{"compound": "F at the Σ7 (321)[-111] symmetric tilt grain boundary in bcc Mo", "system": "0.93 nm² per solute atom", "method": "r2SCAN", "remark": "not checked against measurements", "free-surface segregation energy from a substitutional site in bulk Mo (negative if bound) (solute left where the cleavage finds it) [eV]": -5.96}